DFT results

Compound; Symmetry; System; Method; Remark; Result
Sr2Pt3NiAl4; #21; hafnium substituting for strontium (Hf_Sr), 1/6 substitution; r2SCAN+SOC; -; density of states within about 0.4 eV of the Fermi energy 0.531 states/eV per atom
HfPd3; #221; neutral palladium on the hafnium site (Pd_Hf), 32-atom host supercell; HSE; doubtful; density of states within about 0.4 eV of the Fermi energy 0.173 states/eV per atom
hcp Al; P63/mmc; Au substituting for Al, 1 in 36; HSE; doubtful; density of states within about 0.4 eV of the Fermi energy 0.323 states/eV per atom
LaRuSn; C2/m; -; rev-vdW-DF2; -; density of states within about 0.4 eV of the Fermi energy 0.527 states/eV per atom
Ag3CuAl3; #107; lead substituting for silver (Pb_Ag) (next to 4 Ag, 5 Al and 4 Cu), 1/15 substitution; HSE12; -; density of states within about 0.4 eV of the Fermi energy 0.267 states/eV per atom
Ti3TaNb3C7; #160; chlorine substituting for carbon (Cl_C) (site 5 of 7), 3.57% Cl doping; r2SCAN+SOC; doubtful: the average over energy may be far from the value at the Fermi level itself, and can even change the other way; density of states within about 0.4 eV of the Fermi energy 0.277 states/eV per atom
Zr7TiN8; #123; neutral nitrogen vacancy (V_N) (site 3 of 4), 32-atom host supercell; LDA; -; density of states within about 0.4 eV of the Fermi energy 0.370 states/eV per atom
Au5SiSb; #123; -; r²SCAN; doubtful; density of states within about 0.4 eV of the Fermi energy 0.265 states/eV per atom
HfTa2Ge2; P4/mbm; -; r²SCAN; -; "density of states within about 0.4 eV of the Fermi energy 0.300 states/eV per atom; G_H 108.4 GPa; E_Hill 271.8 GPa; elastic modulus C11 334.5 GPa; elastic modulus C12 99.36 GPa; elastic modulus C13 123.7 GPa"
TaCu3Zn2; #123; neutral tantalum vacancy (V_Ta), 24-atom host supercell; HSE; -; density of states within about 0.4 eV of the Fermi energy 0.358 states/eV per atom
A15 Mo3Pt; #223; iridium substituting for platinum (Ir_Pt), 12.5% Ir doping; SOGGA; doubtful; density of states within about 0.4 eV of the Fermi energy 0.996 states/eV per atom
AgCu2I4; #111; neutral copper vacancy (V_Cu), 28-atom host supercell; r²SCAN; -; density of states within about 0.4 eV of the Fermi energy 0.883 states/eV per atom
Pt7Sn; Fm-3m; In substituting for Sn, 1 in 4; vdW-DF2; -; density of states within about 0.4 eV of the Fermi energy 1.198 states/eV per atom
Hf6Ga2N; #225; -; r²SCAN; -; density of states within about 0.4 eV of the Fermi energy 0.714 states/eV per atom
FeRh3Al2; #123; nickel substituting for iron (Ni_Fe), 1/4 substitution; SOGGA; -; "density of states within about 0.4 eV of the Fermi energy 0.527 states/eV per atom; spin polarization near the Fermi level -47.12 %; net μ_spin per cell 13.97 Bohr magnetons; largest on-site spin moment 3.200 Bohr magnetons"
Y3PdAg2; #164; lithium substituting for palladium (Li_Pd), 1/6 substitution; HSE; -; density of states within about 0.4 eV of the Fermi energy 0.567 states/eV per atom
Hf2PdGe2; #127; aluminum substituting for germanium (Al_Ge), 1/12 substitution; r2SCAN+D3(BJ); -; density of states within about 0.4 eV of the Fermi energy 0.363 states/eV per atom
Hf3VN; Cmcm; -; HSE; -; density of states within about 0.4 eV of the Fermi energy 0.739 states/eV per atom
YPdTl; #157; -; HSE; -; density of states within about 0.4 eV of the Fermi energy 0.496 states/eV per atom
IrRh6Pd; P4/mmm; -; GGA-PBEsol; -; density of states within about 0.4 eV of the Fermi energy 1.286 states/eV per atom
T2-phase Ta5B2Ge; -; -; MN12-L; -; density of states within about 0.4 eV of the Fermi energy 0.311 states/eV per atom
Nb4Sn3; #139; -; r²SCAN; -; density of states within about 0.4 eV of the Fermi energy 0.546 states/eV per atom
Y2PtZn5; P21/m; neutral Zn-on-Pt antisite, 32-atom cell; GGA-PBEsol; -; density of states within about 0.4 eV of the Fermi energy 0.509 states/eV per atom
ZrCu7Al5; Cm; -; HSE; -; density of states within about 0.4 eV of the Fermi energy 0.226 states/eV per atom